Ag_i near the a-HfO2/a-InGaZn4O7 interface, depth 3.7 Å in amorphous InGaZn4O7 measured from interface 2, bonds to 4 O in the +5 charge state and to 3 O and 3 Zn in the +1 state | HISS (remark: one site in one model; shallow levels aren't counted; includes a wider rearrangement of the stack; the defect moves or rebonds away from this site; its depth differs with its charge) | equilibrium charge state for EF = E_VBM of a-InGaZn4O7 5 e | stable charge q with the Fermi energy at the amorphous InGaZn4O7 conduction-band edge 1 e